According to rev-vdW-DF2, a two-dimensional (2D) nanosheet of tetragonal Bi₂O₂ClBr (No. 99) (2 layers thick) has a mean electron effective mass of 0.27 m_e.
According to LDA, monoclinic K₃ScF₆ (No. 12) has a mean electron effective mass of 0.58 m_e.
According to SOGGA, a sheet of UO2F2 (R-3m) (4 layers) (remark: doubtful) has a mean electron effective mass of 8.20 m_e.
At the rSCAN level, orthorhombic Cs₂SnBrCl₃I₂ (No. 42) shows a mean electron effective mass of 0.47 m_e.
At the HSE06 level, monoclinic BiSbGa₂O₆ (No. 8) shows a mean electron effective mass of 0.43 m_e.
According to vdW-DF-C09, orthorhombic RbAu₂AsS₄ (No. 23) has a mean electron effective mass of 0.58 m_e.
According to PBEsol, trigonal BiSb₃Si₆S₁₈ (No. 143) has a mean electron effective mass of 0.74 m_e.
According to OFR2, tetragonal Be₂GeSiAs₄ (No. 82) has a mean electron effective mass of 0.32 m_e.